Simulation summary

## L21 ScNi2Ga
r²SCAN results
theoretical bandgap: 0.00 eV

## monoclinic ZrSn3O8 [#3]
HSE06 results
theoretical bandgap: 4.19 eV

## cubic Rb2PdF6 [#225]
DD-r2SCANH with spin-orbit coupling results
theoretical bandgap: 7.97 eV

## rhombohedral BiCd2InO6 [#146]
HSE06 results
theoretical bandgap: 1.62 eV